First-principles data

[ωB97M-V/SMD//B3LYP-D4] HF + Si(OH)3(CH2SiF3) reaction yielding Si(OH)3(CH3) + SiF4 in water, undissociated molecules at 1 mol/L in pure water, no explicit solvent (remark: checked against only a few measurements; the continuum hydrates HF too weakly): change in Gibbs energy on reaction at 25 °C = -95.5 kJ mol⁻¹, electronic reaction energy = -86.3 kJ mol⁻¹
[LC-ωPBE-D3(BJ)/SMD//B3LYP-D4] H2O2 + Hf(OH)(OSiH3)3 reaction yielding Hf(OH)(OOH)(OSiH3)2 + SiH3(OH) in water, undissociated molecules at 1 mol/L in pure water, no explicit solvent (remark: checked against only a few measurements): change in Gibbs energy on reaction at 25 °C = 18.0 kJ mol⁻¹
[LC-ωPBE-D3(BJ)/SMD//B3LYP-D4] SiF2(OH)(CH3) + S(O)2(OH)(OOH) reaction yielding SiF2(OH)(OCH3) + H2SO4 in water, undissociated molecules at 1 mol/L in pure water, no explicit solvent (remark: checked against only a few measurements): change in Gibbs energy on reaction at 25 °C = -339.5 kJ mol⁻¹
[ωB97M-V/C-PCM//B3LYP-D4] the aqueous reaction H2O + GeF(OH)(GeH3)2 → GeH4 + GeF(OH)2(GeH3), undissociated molecules at 1 mol/L in pure water, no explicit solvent (remark: checked against only a few measurements): change in Gibbs energy on reaction at 25 °C = -25.9 kJ mol⁻¹
[PBE0-D3(BJ)/SMD//B3LYP-D4] the aqueous reaction HF + H16Ge10 (SMILES [GeH2]1[GeH]2[GeH2][GeH]3[GeH2][GeH]1[GeH2][GeH]([GeH2]2)[GeH2]3) → H17FGe10 (SMILES [F][GeH]1[GeH2][GeH]2[GeH2][GeH]([GeH3])[GeH2][GeH]([GeH2]1)[GeH2]2), undissociated molecules at 1 mol/L in pure water, no explicit solvent (remark: checked against only a few measurements; the continuum hydrates HF too weakly): change in Gibbs energy on reaction at 25 °C = 27.4 kJ mol⁻¹
[r²SCAN-D4/SMD//B3LYP-D4] the aqueous reaction HF + GeF(OH)(SiH3)2 → GeF2(OH)(SiH3) + SiH4, undissociated molecules at 1 mol/L in pure water, no explicit solvent (remark: checked against only a few measurements; the continuum hydrates HF too weakly): change in Gibbs energy on reaction at 25 °C = -66.9 kJ mol⁻¹
[ωB97M-V/C-PCM//B3LYP-D4] the aqueous reaction H3PO4 + Si(OH)3(OSi(OH)(OSi(OH)3)2) → Si(OH)(OSi(OH)3)2(OP(O)(OH)2) + Si(OH)4, undissociated molecules at 1 mol/L in pure water, no explicit solvent (remark: checked against only a few measurements): change in Gibbs energy on reaction at 25 °C = 2.7 kJ mol⁻¹
[r²SCAN-D4/SMD//B3LYP-D4] HF + In(OH)2(OInCl2(H2O))(H2O) → InFCl2(H2O) + In(OH)3(H2O) in aqueous solution, undissociated molecules at 1 mol/L in pure water, no explicit solvent (remark: checked against only a few measurements; the continuum hydrates HF too weakly): change in Gibbs energy on reaction at 25 °C = 8.1 kJ mol⁻¹
[ωB97M-V/SMD//B3LYP-D4] the aqueous reaction Si(CH3)2(OSiH3)(CH=CH2) + HF → SiF(CH3)2(CH=CH2) + SiH3(OH), undissociated molecules at 1 mol/L in pure water, no explicit solvent (remark: checked against only a few measurements; the continuum hydrates HF too weakly): change in Gibbs energy on reaction at 25 °C = -35.5 kJ mol⁻¹, electronic reaction energy = -29.9 kJ mol⁻¹
[DLPNO-CCSD(T)/CBS//B3LYP-D4 plus ωB97M-V/SMD solvation] S(O)2(OH)(OOH) + SiH(SiH3)2(OSiH3) reaction yielding H2SO4 + SiH(SiH3)(OSiH3)2 in water, undissociated molecules at 1 mol/L in pure water, no explicit solvent (remark: checked against only a few measurements): change in Gibbs energy on reaction at 25 °C = -557.0 kJ mol⁻¹
[LC-ωPBE-D3(BJ)/SMD//B3LYP-D4] aqueous-phase reaction H2O2 + Si(OH)3(OP(O)(OH)2) → H3PO4 + Si(OH)3(OOH), undissociated molecules at 1 mol/L in pure water, no explicit solvent (remark: checked against only a few measurements): change in Gibbs energy on reaction at 25 °C = 20.6 kJ mol⁻¹
[LC-ωPBE-D3(BJ)/SMD//B3LYP-D4] aqueous reaction S(O)2(OH)(OOH) + H16Si10 (SMILES [SiH2]1[SiH]2[SiH2][SiH]3[SiH2][SiH]1[SiH2][SiH]([SiH2]2)[SiH2]3) → H16OSi10 (SMILES O1[SiH2][SiH]2[SiH2][SiH]3[SiH2][SiH]1[SiH2][SiH]([SiH2]2)[SiH2]3) + H2SO4, undissociated molecules at 1 mol/L in pure water, no explicit solvent (remark: checked against only a few measurements): change in Gibbs energy on reaction at 25 °C = -477.9 kJ mol⁻¹